Computed values

With r2SCAN+rVV10, we obtain for Ge2As3Te4Se glass (remark: a learned potential made the glass) a mass density (ρ) of 5.133 g/cm3, an elastic modulus of 21.4 GPa, an average atomic coordination of 2.72, a mean bond length of 2.572 Å and a formation energy of 0.0436 eV per atom.
With r2SCAN+rVV10, we obtain for Si–Al–Y–O–N glass (22.7 at.% Si, 11.6 at.% Al, 7 at.% Y, 29.3 at.% O and 29.3 at.% N) (remark: a learned potential made the glass) a mass density (ρ) of 3.438 g/cm3, an elastic modulus of 160 GPa, an average cation CN of 4.48, a mean bond length of 1.900 Å and a formation energy of -2.20 eV per atom.
With a learned potential, we obtain for Al14.8La9.5Si6.7Ta5.5O63.5 glass a mass density (ρ) of 4.713 g/cm3, a number of atoms per unit volume of 72.56 atoms/nm³ and an average cation coordination of 5.269.
Calculations on Ta11.6Nb9.1Zr6.7Y3O69.6 glass with r2SCAN+rVV10 (remark: a learned potential made the glass) yield a mass density (ρ) of 5.945 g/cm3, an elastic modulus of 91.9 GPa, an average cation CN of 5.89, a mean bond length of 2.044 Å and a formation energy of -3.17 eV per atom.
Calculations on GeSbTe glass (atomic ratio Ge:Sb:Te = 26:29:45) with r2SCAN+rVV10 (remark: a learned potential made the glass) yield a mass density (ρ) of 5.753 g/cm3, an elastic modulus of 27.9 GPa, an average atomic coordination of 2.94, a mean bond length of 2.790 Å and a formation energy of 0.0561 eV per atom.
Calculations on FeCoB glass (atomic ratio Fe:Co:B = 82:5:13) with r2SCAN (remark: a learned potential made the glass) yield a mass density (ρ) of 7.511 g/cm3, an average atomic coordination of 12.4, a mean bond length of 2.513 Å and a formation energy of 0.0684 eV per atom.
With r2SCAN+rVV10, we obtain for Zn21.5Sn19O59.5 glass (remark: a learned potential made the glass) a mass density (ρ) of 6.235 g/cm3, an elastic modulus of 118 GPa, an average cation CN of 5.16, a mean bond length of 2.040 Å and a formation energy of -1.68 eV per atom.
With a learned potential, we obtain for AsTeSe glass (atomic ratio As:Te:Se = 40:12:48) a mass density (ρ) of 4.475 g/cm3, a number of atoms per unit volume of 32.40 atoms/nm³ and an average coordination number Z of 2.413.
With r2SCAN, we obtain for CoB glass (atomic ratio Co:B = 65:35) (remark: a learned potential made the glass) a mass density (ρ) of 7.928 g/cm3, an average atomic coordination of 11.9, a mean bond length of 2.325 Å and a formation energy of -0.0352 eV per atom.
Calculations on Si–Al–Y–O–N glass (18.9 at.% Si, 10.9 at.% Al, 7.9 at.% Y, 54.8 at.% O and 7.5 at.% N) with r2SCAN+rVV10 (remark: a learned potential made the glass) yield a mass density (ρ) of 3.266 g/cm3, an elastic modulus of 108 GPa, an average cation CN of 4.62, a mean bond length of 1.887 Å and a formation energy of -2.97 eV per atom.
Calculations on amorphous Ta50La40Hf10 oxide with r2SCAN+rVV10 (remark: a learned potential made the glass) yield a mass density (ρ) of 7.361 g/cm3, an elastic modulus of 89.2 GPa, an average cation CN of 6.37, a mean bond length of 2.226 Å and a formation energy of -3.42 eV per atom.
Calculations on Si–Al–Y–O–N glass (24.2 at.% Si, 14.4 at.% Al, 2.5 at.% Y, 29.5 at.% O and 29.5 at.% N) with r2SCAN+rVV10 (remark: a learned potential made the glass) yield a mass density (ρ) of 3.156 g/cm3, an elastic modulus of 178 GPa, an average cation CN of 4.32, a mean bond length of 1.825 Å and a formation energy of -2.09 eV per atom.
Calculations on amorphous Fe69Nb17Si14 with r2SCAN (remark: a learned potential made the glass) yield a mass density (ρ) of 7.485 g/cm3, an average atomic coordination of 12.5, a mean bond length of 2.644 Å and a formation energy of -0.0164 eV per atom.
Calculations on Hf24.4Ti6.1La3.4O66.1 glass with r2SCAN+rVV10 (remark: a learned potential made the glass) yield a mass density (ρ) of 8.219 g/cm3, an elastic modulus of 134 GPa, an average cation CN of 6.36, a mean bond length of 2.126 Å and a formation energy of -3.67 eV per atom.
With r2SCAN+rVV10, we obtain for Si22.7Y9.9Al2.8O64.5 glass (remark: a learned potential made the glass) a mass density (ρ) of 3.183 g/cm3, an elastic modulus of 83.4 GPa, an average cation CN of 4.66, a mean bond length of 1.896 Å and a formation energy of -3.22 eV per atom.
Calculations on amorphous Ti50Ta26Zr24 oxide with r2SCAN+rVV10 (remark: a learned potential made the glass) yield a mass density (ρ) of 5.555 g/cm3, an elastic modulus of 121 GPa, an average cation CN of 6.01, a mean bond length of 2.014 Å and a formation energy of -3.30 eV per atom.
With r2SCAN, we obtain for amorphous Co36Fe36Ta20Ga8 (remark: a learned potential made the glass) a mass density (ρ) of 10.68 g/cm3, an average atomic coordination of 12.5, a mean bond length of 2.646 Å and a formation energy of 0.0408 eV per atom.
Calculations on Zn30.5W8.2In2.5O58.8 glass with r2SCAN+rVV10 (remark: a learned potential made the glass) yield a mass density (ρ) of 5.930 g/cm3, an elastic modulus of 65.1 GPa, an average cation CN of 4.47, a mean bond length of 1.954 Å and a formation energy of -1.79 eV per atom.
With r2SCAN+rVV10, we obtain for amorphous Si oxynitride with 64% N (remark: a learned potential made the glass) a mass density (ρ) of 2.898 g/cm3, an elastic modulus of 199 GPa, an average cation CN of 4.04, a mean bond length of 1.711 Å and a formation energy of -1.64 eV per atom.
Calculations on Si20.3K11.7P3.9B3.1O60.9 glass with r2SCAN+rVV10 (remark: a learned potential made the glass) yield a mass density (ρ) of 2.286 g/cm3, an elastic modulus of 33.8 GPa, an average cation CN of 4.86, a mean bond length of 2.161 Å and a formation energy of -2.72 eV per atom.
Calculations on FeCoMoB glass (atomic ratio Fe:Co:Mo:B = 48:14:6:32) with r2SCAN (remark: a learned potential made the glass) yield a mass density (ρ) of 7.484 g/cm3, an average atomic coordination of 11.8, a mean bond length of 2.403 Å and a formation energy of -0.0236 eV per atom.
Calculations on B17.6Zn16.7Si7.5O58.2 glass with r2SCAN+rVV10 (remark: a learned potential made the glass) yield a mass density (ρ) of 3.475 g/cm3, an elastic modulus of 75.0 GPa, an average cation CN of 3.84, a mean bond length of 1.713 Å and a formation energy of -2.31 eV per atom.
Calculations on CoZrFe glass (atomic ratio Co:Zr:Fe = 68:17:15) with r2SCAN (remark: a learned potential made the glass) yield a mass density (ρ) of 8.212 g/cm3, an average atomic coordination of 12.5, a mean bond length of 2.637 Å and a formation energy of -0.0255 eV per atom.
With r2SCAN+rVV10, we obtain for Si23.5K11.6P3.5O61.5 glass (remark: a learned potential made the glass) a mass density (ρ) of 2.275 g/cm3, an elastic modulus of 37.3 GPa, an average cation CN of 4.83, a mean bond length of 2.151 Å and a formation energy of -2.79 eV per atom.
Calculations on Zn23.2In21.4O55.4 glass with r2SCAN+rVV10 (remark: a learned potential made the glass) yield a mass density (ρ) of 6.423 g/cm3, an elastic modulus of 108 GPa, an average cation CN of 4.89, a mean bond length of 2.085 Å and a formation energy of -1.66 eV per atom.
Calculations on Mo3Nb2 glass with r2SCAN (remark: a learned potential made the glass) yield a mass density (ρ) of 9.220 g/cm3, an average atomic coordination of 13.0, a mean bond length of 2.943 Å and a formation energy of 0.250 eV per atom.
With r2SCAN+rVV10, we obtain for GeSbSeS glass (atomic ratio Ge:Sb:Se:S = 23:21:26:30) (remark: a learned potential made the glass) a mass density (ρ) of 4.271 g/cm3, an elastic modulus of 22.1 GPa, an average atomic coordination of 2.71, a mean bond length of 2.456 Å and a formation energy of -0.186 eV per atom.
Calculations on Si18.2Ba9.1Zr9.1O63.6 glass with r2SCAN+rVV10 (remark: a learned potential made the glass) yield a mass density (ρ) of 3.943 g/cm3, an elastic modulus of 70.9 GPa, an average cation CN of 5.50, a mean bond length of 2.195 Å and a formation energy of -3.26 eV per atom.
Calculations on La18.1Ti12.4Nb5O64.5 glass with r2SCAN+rVV10 (remark: a learned potential made the glass) yield a mass density (ρ) of 5.434 g/cm3, an elastic modulus of 93.7 GPa, an average cation CN of 6.56, a mean bond length of 2.279 Å and a formation energy of -3.54 eV per atom.
Calculations on Hf–La–O–N glass (25.3 at.% Hf, 15.5 at.% La, 29.6 at.% O and 29.6 at.% N) with r2SCAN+rVV10 (remark: a learned potential made the glass) yield a mass density (ρ) of 8.333 g/cm3, an elastic modulus of 115 GPa, an average cation CN of 5.82, a mean bond length of 2.282 Å and a formation energy of -2.68 eV per atom.
With a learned potential, we obtain for amorphous Ge25As9Te66 a mass density (ρ) of 5.280 g/cm3, a number of atoms per unit volume of 29.14 atoms/nm³ and an average coordination number Z of 2.705.
With r2SCAN+rVV10, we obtain for Zn16.5Ge11.8Si7.9In3.1O60.6 glass (remark: a learned potential made the glass) a mass density (ρ) of 4.514 g/cm3, an elastic modulus of 74.7 GPa, an average cation CN of 4.35, a mean bond length of 1.879 Å and a formation energy of -1.97 eV per atom.